Computed values

PET-OMAD-S (machine-learned potential) run on Rb2K2Mg4Bi3Sb (space group I4mm) finished: transverse sound velocity v_t of the polycrystalline aggregate = 1.633 km s⁻¹, Debye temperature derived from elastic moduli = 167.3 K
PBEsol run on BaZnSe2 (space group P42/m), Ga_Zn, 1/8 substitution finished: energy of substitution = 1.33 eV